When tetragonal Ca₂Cu₃InGe₄ [P4̄m2] is calculated with r²SCAN, the shear modulus is 37.9 GPa, the Young's modulus E is 98.1 GPa, the lateral contraction ratio ν is 0.29, the mass per unit volume is 6.03 g/cm^3, the K is 78.7 GPa and the A_U is 0.05.